| compound | space group | measured | functional | bulk elastic modulus [GPa] |
|---|---|---|---|---|
| Lu6In2N | Fm-3m | - | PET-OMat-S (machine-learned potential) | 68 |
| HfRh5 | Cmmm | - | PET-OMAD-S (machine-learned potential) | 239 |
| Pt3Se2 | R32 | - | PBEsol | 139 |
| Hf3ZrBi2P2 | P3m1 | - | PBEsol | 121 |
| Sr2VInAl2S8 | P-42m | - | PET-OMat-S (machine-learned potential) | 31 |
| LaAlHfO5 | C2/c | - | MACE-MPA-0 (machine-learned potential) | 130 |
| Al3GaS4F4 | P3m1 | - | SevenNet-0+D3(BJ) (machine-learned potential) | 29 |
| cubic perovskite LaCuO3 | - | - | PBEsol | 193 |
| ScAsTe | P4/nmm | - | HSE06 | 77 |
| HfNb3Pt8 | Immm | - | PBEsol | 250 |
| Au2CdSiTe4 | I-42m | - | PBEsol | 55 |
| Mg2NiCd | Fm-3m | - | LDA | 86 |
| CaYAu2Sn2 | P-3m1 | - | PBEsol | 61 |
| BaSr3Ti4O12 | Amm2 | - | rigid-ion Morse (force field) | 167 |
| MoNi5Si6 | P4mm | - | PET-OMat-S (machine-learned potential) | 178 |
| ScAlO3 | R-3 | ScAlO3 (orthorhombic perovskite, Pnma): bulk modulus = 232 GPa (298 K) | MACE-MPA-0 (machine-learned potential) | 156 |
| WPt7 | Fm-3m | - | HSE06 | 293 |
| InAl5As4Bi2 | P3m1 | - | PET-OMAD-S (machine-learned potential) | 54 |
| Zr4RuRh | P4/mmm | - | PET-OMat-S (machine-learned potential) | 132 |
| Ti2Nb4Ni9 | C2/m | - | MACE-MPA-0 (machine-learned potential) | 168 |
| MgCdTe2 | P-4m2 | - | MACE-MPA-0 (machine-learned potential) | 33 |
| InGa3SbAs3 | P1 | - | PBEsol | 60 |
| CdSiBr6 | R-3 | - | WC | 32 |
| Ru2NiAl4 | R-3m | - | PBEsol | 164 |
| Y2Co5As2 | P4/mmm | - | PBEsol | 138 |
| MgAl2GeN4 | I-42m | - | SG4 | 183 |
| La4NbAs2Te | P2/m | - | r2SCAN | 57 |
| MnPtCo4 | Cmmm | - | PET-OMat-S (machine-learned potential) | 169 |
| MgAg2HfSe4 | I-4 | - | HSE06 | 46 |
| Li2TeF6 | P-31c | - | SevenNet-0 (machine-learned potential) | 35 |
| S | Pm-3m | S (orthorhombic, Fddd): bulk modulus = 7.7 GPa | HISS | 104 |
| Fe3Al2Ge | P-3m1 | - | PET-OMat-S (machine-learned potential) | 173 |